Calculated properties

Q: What does r²SCAN give for oxygen-doped SiGe (F-43m) with a dopant concentration of 3.7×10²⁰ atoms/cm³ (1.56% of the silicon replaced) (ordered alloy, periodic neutral dopants on 3m-symmetry sites, pristine r2SCAN cell) (remark: not checked against measurements; another form is close in energy, and other methods may prefer it)?
A: The linear lattice strain per dopant density is -4.46 Å³ and the calculated change in the band gap from the dopants' lattice strain alone is -0.008 eV.